[HSE06] InAlB2P4 [Pmm2, #25]: E_form = -0.16 eV/atom